{"formula": "dititanium carbide", "sg": "Pbcn", "xc": "r2SCAN", "intrinsic resistivity at 300 K [μΩ·cm]": 85}